DFT results

Q: What does HSE06 hybrid DFT give for interstitial H near the orthorhombic HfO2(100)/amorphous SiO2 interface (depth of 2.8 Å in amorphous SiO2 from interface 2, 1 O neighbor(s) in charge state +1, 1 Hf and 1 Si neighbor(s) in charge state -1) (remark: one site in one model; this method missed its lab check)?
A: The one third of the trace of the 1H hyperfine tensor A, atom with the most spin, charge state 0 is 1452.8 MHz.